First-principles data

compound  space group  method  ΔHf [eV atom⁻¹]
ordered PdPtNi2Si1.5Ge0.5  Pm, No. 6  r2SCAN  -0.60